First-principles data

an isolated neutral Re–Tl atom pair (lowest state found, φ defined by V(r) = (Z_1Z_2e²/4πε_0r)φ(r)) was studied in scalar-relativistic r²SCAN (remark: not checked against measurements; lacks spin-orbit coupling, which matters here), where its screening function Φ(R = 2 Å) equals 8.72e-05, its screening function Φ(R = 2.2 Å) equals 1.64e-05, its screening function Φ(R = 2.4 Å) equals -1.82e-05 and its screening function Φ(R = 2.6 Å) equals -3.76e-05.